Computed values

a single Cu adatom at a B step (with a triangular microfacet), with Sn in every second site of its edge, of Cu(111) was studied in r2SCAN+rVV10 (remark: the adatom is metastable, as it's lower once it enters or rearranges the surface; the added element's arrangement is assumed), where its ΔE(terrace → step foot) equals -0.582 eV.